According to r2SCAN+rVV10, CO2 adsorbed on a bare TiN(100) slab (associative (non-dissociative) adsorption at 0.86 nm⁻²) has a sum of the net atomic Bader charges over the adsorbate of -0.50 e and a Φ(with adsorbate) − Φ(without adsorbate) of 0.83 eV.
According to LDA, anatase-phase TiO2 with 1 Sr substituted for Ti and 1 O atom removed in a cell of 16 formula units (lowest arrangement found, stress-free, space group Pm, the ideal anatase cell's axes a ≤ b, single domain at 0 K and fixed strain) (remark: the same calculation in r2SCAN+rVV10 missed its lab check; the cell is polar, so this may be a frozen ferroelectric's response) has a differential permittivity along b averaged over fields from −1 to +1 MV/cm of 48.3, a P(1 MV/cm) − P(0) along b of 4.19 μC/cm2 and a charged energy density for a b-axis field of 1 MV/cm of 2.07 J/cm³.
At the LAK + Landauer transport level, the bcc Mo(110) / L12 Ni3Si(111) junction (listed from the bottom up, matched at 12:4 surface cells, strained by up to 2.5%, each crystal's close-packed rows turned from the last one's by 7°) (remark: the same calculation in r2SCAN missed its lab check on sharp joins of pure metals; an idealized interface) shows a specific resistance of 4.74 fΩ m², a ⟨R⟩ for electrons impinging from the bottom Mo lead of 86.5 %, a mean interface reflection probability for electrons from the upper Ni3Si of 55.3 % and a Landauer conductance per unit area of 0.1496 ×10¹⁵ S/m².
At the rev-vdW-DF2//r2SCAN+rVV10 level, the etch reaction LaF3(s) + 3 CH4(g) → La(CH3)3(g) + 3 HF(g) of LaF3 in its bulk form (space group P-3c1) (remark: only r2SCAN+rVV10 has a lab check's verdict) shows an overall reaction energy per removed atom of 12.38 eV.